First-principles data

LiCaCrF6 (space group P-31c) | r²SCAN | theoretical gravimetric energy density (Li-ion cathode): 653 Wh/kg